PaUO5 (space group C2/c)
functional: DFT (r2SCAN)
sizes of spin moments (with spin-orbit coupling, U): 0.81 μB

CrNpF6 (space group C2/m)
functional: r2SCAN+U
sizes of spin moments (with spin-orbit coupling, Cr): 2.44 μB
sizes of spin moments (with spin-orbit coupling, Np): 3.31 μB

CePt2Sn (space group P63/mmc)
functional: DFT (r2SCAN)
sizes of spin moments (with spin-orbit coupling, Ce): 0.69 μB

HfVCu2Ge4 (space group P4mm)
functional: DFT (r2SCAN)
sizes of spin moments (with spin-orbit coupling, V): 0.15 μB
net spin moment (with spin-orbit coupling): 0.10 μB per formula unit

TaCoAu (space group I4mm)
functional: DFT (r2SCAN)
sizes of spin moments (with spin-orbit coupling, Co): 1.23 μB

Np2Mo3Si4 (space group P21/c)
functional: DFT (r2SCAN)
sizes of spin moments (with spin-orbit coupling, Np): 3.18 μB
net spin moment (with spin-orbit coupling): 6.45 μB per formula unit

MnTaTe5 (space group Cmcm)
functional: r2SCAN+rVV10
sizes of spin moments (with spin-orbit coupling, Mn): 3.56 μB

K2MgUTe4 (space group P2/m)
functional: r2SCAN+rVV10
sizes of spin moments (with spin-orbit coupling, U): 2.07 μB
net spin moment (with spin-orbit coupling): 1.93 μB per formula unit

Cs2NaNpF6 (space group Fm-3m)
functional: DFT (r2SCAN)
sizes of spin moments (with spin-orbit coupling, Np): 3.29 μB
net spin moment (with spin-orbit coupling): 3.88 μB per formula unit

Cs2TlVOF5 (space group I4mm)
functional: r2SCAN+U
sizes of spin moments (with spin-orbit coupling, V): 0.75 μB
net spin moment (with spin-orbit coupling): 1.00 μB per formula unit

BaEuHgTe3 (space group Cmcm)
functional: r2SCAN+rVV10
sizes of spin moments (with spin-orbit coupling, Eu): 6.83 μB

RbHg2TiBr8 (space group P-1)
functional: r2SCAN+U+rVV10
sizes of spin moments (with spin-orbit coupling, Ti): 0.86 μB

NiThF6 (space group Fm-3m)
functional: r2SCAN+U
sizes of spin moments (with spin-orbit coupling, Ni): 1.76 μB

MoPd12Au3 (space group P4/mmm)
functional: DFT (r2SCAN)
sizes of spin moments (with spin-orbit coupling, Mo): 0.27 μB
net spin moment (with spin-orbit coupling): 0.26 μB per formula unit

SnV2O6 (space group P-31m)
functional: DFT (r2SCAN)
sizes of spin moments (with spin-orbit coupling, V): 0.77 μB
net spin moment (with spin-orbit coupling): 2.00 μB per formula unit

InRuSbO6 (space group P42nm)
functional: DFT (r2SCAN)
sizes of spin moments (with spin-orbit coupling, Ru): 1.15 μB